First-principles data

HSE06 gives N on O's site with added H near the interface of amorphous Al2O3 on amorphous InGaZnO4 (2.5 Å into the amorphous InGaZnO4 from interface 1) (remark: one site in one model; includes a wider rearrangement of the stack; not checked against measurements) a binding energy (positive if bound) relative to interstitial H 4.7 Å into the amorphous InGaZnO₄, Fermi level at the CBM of amorphous InGaZnO₄ of 0.52 eV.